Task: estimate the r2SCAN result for TiO2 (titanium dioxide) (C2/m).
Answer: bulk modulus B0 195 GPa
In the lab, TiO2 (rutile, P42/mnm) shows a bulk modulus of 217.1 GPa.

Task: estimate the r2SCAN result for L12 ScIr3 (Pm-3m).
Answer: bulk modulus B0 265 GPa

Q: What does r²SCAN+rVV10 give for InSb3O6(PO4)2 (C2/m)?
A: The bulk modulus B0 is 80 GPa.

Task: estimate the r²SCAN+rVV10 result for Mg2Mo3O8 (P63mc).
Answer: bulk modulus B0 184 GPa

Q: What does r²SCAN+U give for Y23Fe8SbO48 (P1)?
A: The bulk modulus B0 is 143 GPa.

Q: What does r2SCAN give for Cs2KSc9Hf6N18 (P-31m)?
A: The bulk modulus B0 is 167 GPa.

Task: estimate the r²SCAN+rVV10 result for CaMg4Te5 (R-3m).
Answer: bulk modulus B0 49 GPa

Task: estimate the r2SCAN result for CrTi2O6 (I41/amd).
Answer: bulk modulus B0 205 GPa

Task: estimate the r2SCAN result for Bi2Ir2O7 (bismuth iridate) (Fd-3m).
Answer: bulk modulus B0 205 GPa

Q: What does r2SCAN give for Ru6PdPt6Cu3Au5 (Cm)?
A: The bulk modulus B0 is 220 GPa.

Q: What does r2SCAN give for NaTa(BO3)2 (R-3)?
A: The bulk modulus B0 is 66 GPa.

Q: What does r²SCAN+U+rVV10 give for NaTl23Cu7MoBr48 (P-1)?
A: The bulk modulus B0 is 27 GPa.

Q: What does r²SCAN+rVV10 give for Ca3Mg2Te5 (P63/mmc)?
A: The bulk modulus B0 is 45 GPa.

Q: What does r2SCAN give for PdPt3Pb4 (P21/m)?
A: The bulk modulus B0 is 98 GPa.

Q: What does r2SCAN give for BaGeC (Immm)?
A: The bulk modulus B0 is 53 GPa.

Q: What does r²SCAN+U give for Sr7Cu24PtO32 (Cmm2)?
A: The bulk modulus B0 is 94 GPa.

Task: estimate the r2SCAN result for CaHfTeO6 (Pna21).
Answer: bulk modulus B0 132 GPa

Task: estimate the r2SCAN result for ZrTi2N (Cmmm).
Answer: bulk modulus B0 148 GPa

Task: estimate the r²SCAN+rVV10 result for half-Heusler ZrNiSn (F-43m).
Answer: bulk modulus B0 136 GPa

Task: estimate the r2SCAN result for Ca3Al2Te2O12 (P1).
Answer: bulk modulus B0 169 GPa

Q: What does r2SCAN give for LiNi5Sn3 (Cmcm)?
A: The bulk modulus B0 is 134 GPa.

Q: What does r2SCAN give for TaNbHg (P4/nmm)?
A: The bulk modulus B0 is 129 GPa.

Task: estimate the r2SCAN result for Cu2GaS3 (Fdd2).
Answer: bulk modulus B0 86 GPa

Task: estimate the r2SCAN result for CsLa18O27 (C2/m).
Answer: bulk modulus B0 44 GPa